Task: estimate the r²SCAN-D4//ωB97X-D3(BJ) result for dissociative attachment of an electron to an isolated SiCl$_{2}$(AsH$_{3}$) molecule to give atomic chlorine and the rearranged anion SiCl(AsH$_{3}$)⁻ (remark: not checked against measurements).
Answer: thermochemical threshold E$_{th}$(0 K) 1.02 eV

Task: estimate the ωB97M-V//ωB97X-D3(BJ) result for the gas-phase dissociative ionization e⁻ + 2-C4F8 → CF3CFCFCF2 + F⁺ + 2 e⁻ (parent molecule: (E)-octafluoro-2-butene).
Answer: thermochemical threshold E$_{th}$(0 K) 22.28 eV

Task: estimate the PBE0-D3(BJ)//ωB97X-D3(BJ) result for the gas-phase dissociative ionization e⁻ + YCl3(NCMe) → YCl2(NCMe) + Cl⁺ + 2 e⁻ (NCMe: acetonitrile) (remark: not checked against measurements).
Answer: thermochemical threshold E$_{th}$(0 K) 17.98 eV

Q: What does PBE0-D3(BJ)//ωB97X-D3(BJ) give for the gas-phase dissociative electron attachment e⁻ + SbMe2 → SbMe + CH3⁻ (remark: not checked against measurements)?
A: The thermochemical threshold E$_{th}$(0 K) is 2.33 eV.

Q: What does B2GP-PLYP-D3(BJ)//ωB97X-D3(BJ) give for the gas-phase electron-impact dissociative ionization e + WO$_{2}$Cl$_{2}$ → WO$_{2}$Cl⁺ + Cl + 2e (remark: not checked against measurements)?
A: The thermochemical threshold E$_{th}$(0 K) is 13.99 eV.

Task: estimate the B2GP-PLYP-D3(BJ)//ωB97X-D3(BJ) result for the gas-phase ion-pair formation e⁻ + SO2(OH) → SO2⁺ + OH⁻ + e⁻ (remark: not checked against measurements).
Answer: thermochemical threshold E$_{th}$(0 K) 11.58 eV

Task: estimate the ωB97M-V//ωB97X-D3(BJ) result for the gas-phase ion-pair formation e⁻ + Ta(NtBu)H → TaH⁻ + NtBu⁺ (rearranged) + e⁻ (remark: not checked against measurements; unsure, as CCSD(T) disagrees; a ground state's spin is unsure; spin-contaminated; lacks the spin-orbit correction).
Answer: thermochemical threshold E$_{th}$(0 K) 11.19 eV

Q: What does ωB97M-V//ωB97X-D3(BJ) give for the gas-phase ion-pair formation e⁻ + InHEt2 → InHEt⁺ + C2H5⁻ + e⁻ (remark: not checked against measurements)?
A: The thermochemical threshold E$_{th}$(0 K) is 8.84 eV.

Task: estimate the ωB97M-V//ωB97X-D3(BJ) result for the gas-phase dissociative electron attachment e⁻ + Ti(iPr)Cl3 → Ti(iPr)Cl2⁻ (rearranged) + Cl (remark: not checked against measurements).
Answer: thermochemical threshold E$_{th}$(0 K) 2.62 eV

Q: What does CCSD(T)//ωB97X-D3(BJ) give for the gas-phase ion-pair formation e⁻ + Si(vinyl) → Si⁻ + C2H3⁺ + e⁻ (remark: not checked against measurements)?
A: The thermochemical threshold E$_{th}$(0 K) is 10.63 eV.

Task: estimate the ωB97M-V//ωB97X-D3(BJ) result for the CF$_{3}$⁻ + CHF channel of dissociative attachment to CF$_{3}$CHF in the gas phase (parent molecule: 1,2,2,2-tetrafluoroethyl radical) (remark: not checked against measurements).
Answer: thermochemical threshold E$_{th}$(0 K) 2.04 eV

Q: What does PBE0-D3(BJ)//ωB97X-D3(BJ) give for the gas-phase dissociative electron attachment e⁻ + FeF(CO)2 → Fe(CO)2 + F⁻ (remark: not checked against measurements; the double hybrid and the other functionals disagree; a ground state's spin is unsure)?
A: The thermochemical threshold E$_{th}$(0 K) is 1.79 eV.

Task: estimate the B2GP-PLYP-D3(BJ)//ωB97X-D3(BJ) result for the gas-phase dissociative ionization e⁻ + GaMe(NH2)2 → GaMe(NH2)⁺ + NH2 + 2 e⁻ (remark: not checked against measurements).
Answer: thermochemical threshold E$_{th}$(0 K) 10.11 eV

Task: estimate the CCSD(T)//ωB97X-D3(BJ) result for electron-impact ion-pair formation from gas-phase HN$_{3}$ giving NNN⁺ and H⁻ (parent molecule: hydrazoic acid) (remark: not checked against measurements).
Answer: thermochemical threshold E$_{th}$(0 K) 14.07 eV

Task: estimate the ωB97M-V//ωB97X-D3(BJ) result for the gas-phase dissociative ionization e⁻ + GaH2(NH2) → GaH(NH2)⁺ + H + 2 e⁻ (remark: not checked against measurements).
Answer: thermochemical threshold E$_{th}$(0 K) 10.22 eV

Task: estimate the ωB97M-V//ωB97X-D3(BJ) result for the gas-phase dissociative ionization e⁻ + WF5(NEt2) → WF4(NEt2)⁺ + F + 2 e⁻ (remark: not checked against measurements).
Answer: thermochemical threshold E$_{th}$(0 K) 12.05 eV